DFT results

When TaLa2KS4O2 in #2 is calculated with DFT-PBEsol, the total (electronic + ionic) dielectric constant is 27.6.
When HfSi3C4 in #38 is calculated with DFT-PBEsol, the total (electronic + ionic) dielectric constant is 14.1.
We ran DFT-PBEsol on AuCa2O2Br in #166 (biaxially strained by -1.5% in the (0001) plane) and found that its total (electronic + ionic) dielectric constant is 9.1.
We ran DFT-PBEsol on GaZn2NaO4 in #121 ((110) in-plane biaxial strain of +2%, no out-of-plane cell relaxation) and found that its total (electronic + ionic) dielectric constant is 8.7.
We ran DFT-r2SCAN on SnO2 (tin(IV) oxide) in #62 (constrained to the TiO2 lattice) and found that its total (electronic + ionic) dielectric constant is 8.4. In experiments on unstrained SnO2 (P42/mnm), the static permittivity is 9 (ceramic).
We ran DFT-r2SCAN on rhombohedral potassium metaniobate in #160 (biaxially strained by -2% in the (11-20) plane) (remark: doubtful) and found that its total (electronic + ionic) dielectric constant is 266.0. Experimentally, unstrained KNbO3 (Amm2) has a static permittivity of 700 (293 K, approximate value).
When BaAl2O4 (barium aluminum oxide) in #40 (biaxially strained by +1% in the (001) plane) is calculated with DFT-r2SCAN, the total (electronic + ionic) dielectric constant is 10.6.
When MgLiSeI in #160 is calculated with DFT-PBEsol, the total (electronic + ionic) dielectric constant is 6.1.
When WZn3N4 in #121 is calculated with DFT-PBEsol, the total (electronic + ionic) dielectric constant is 13.4.
When ZnBeS2 in #115 is calculated with PBEsol+D3(BJ), the total (electronic + ionic) dielectric constant is 8.1.
When AgNaC2 in #123 is calculated with DFT-r2SCAN, the total (electronic + ionic) dielectric constant is 5.7.
When TlY2CsSe4 in #187 (uniaxial [0001] strain of -0.5%) is calculated with DFT-PBEsol, the total (electronic + ionic) dielectric constant is 15.5.